Calculated properties

Crystal	Space group	Functional	Electronic density of states near the Fermi level (within about 0.2 eV) [states/eV per atom]
Zr2CuZn6	P6/mmm	r²SCAN	0.436